First-principles data

1. indium bismuth antimonide (In₂BiSb) (space group P-4m2, no. 115): DFT-HSE06 (remark: doubtful: it includes the strain energy of another functional's geometry) energy of mixing from InSb and InBi in the F-43m structure 5.707 meV/atom